{"compound": "Ba7MgGe8O24", "space_group": "P1", "method": "HSE06", "ΔE_f [eV/atom]": -2.3}
{"compound": "TiTa2", "space_group": "P42/mnm", "method": "r²SCAN", "net magnetic moment μ [Bohr magnetons per atom]": 0.0}
{"compound": "Co₂₄Fe₇Mg", "space_group": "Pm-3m, no. 221", "method": "r²SCAN", "net magnetic moment μ [Bohr magnetons per atom]": 1.9}
{"compound": "OTi₃", "space_group": "P-31c, no. 163", "method": "r²SCAN", "shear modulus G [GPa]": 53, "modulus of elasticity [GPa]": 144}
{"compound": "(210) As₃Ge₂SbZn₂ surface", "space_group": "C2, no. 5", "method": "r2SCAN+rVV10", "surface energy σ [J m-2]": 0.8}
{"compound": "kalsilite (AlKO₄Si)", "space_group": "P6₃, no. 173", "observed": "formation enthalpy = -2114.5 kJ/mol (kalsilite, 298 K)", "method": "r²SCAN", "ΔE_f [eV/atom]": -3.0}
{"compound": "CuGeAsTe", "space_group": "Pca21", "method": "r²SCAN", "calculated bandgap energy [eV]": 0.0}
{"compound": "(010) Hf₂N₂Ti surface", "space_group": "C2/m, no. 12", "method": "the study of adsorption in HSE06+D4 (starting from r2SCAN's structures)", "ΔE_H* (HSE06+D4) [eV]": -1.08}
{"compound": "delafossite CuO₂Sm", "system": "neutral O vacancy, O-rich", "method": "HSE06", "formation energy [eV]": 5.3}
{"compound": "In₂PdZr", "space_group": "Cmcm, no. 63", "method": "r²SCAN", "net magnetic moment μ [Bohr magnetons per atom]": 0.0}
{"compound": "Ni₈Sn", "space_group": "I4/mmm, no. 139", "method": "r²SCAN", "bulk modulus K [GPa]": 197}
{"compound": "Ga₃IrY", "space_group": "Pm-3m, no. 221", "method": "r²SCAN", "ΔE_f [eV/atom]": -0.7}
{"compound": "Ba3HfTa4O15", "space_group": "Pc", "method": "r2SCAN+rVV10", "energy of the next band above the CBM at the same k-point, relative to the CBM [eV]": 0.05, "closest approach in energy of the top valence band to the next lower band around the VBM [eV]": 0.00, "lowest hole effective mass in any crystal direction [m_0]": 1.23, "depth of the highest opposite-spin valence state below the valence band maximum [eV]": 0.00, "VB1–VB2 splitting at the VBM [eV]": 0.01}
{"compound": "GeMn₄O₂₄Sb₄Sr₇", "space_group": "P1, no. 1", "method": "r²SCAN", "mass per unit volume [g/cm3]": 5.89, "energy above the lowest-energy combination of other phases [meV/atom]": 64, "E_coh [eV/atom]": 5.03}
{"compound": "CaGePt", "space_group": "Pnma, no. 62", "method": "r²SCAN", "net magnetic moment μ [Bohr magnetons per atom]": 0.0}
{"compound": "(111) B₂Fe₃Ni₃ surface", "space_group": "P2₁, no. 4", "method": "r²SCAN", "surface energy σ [J m-2]": 2.4}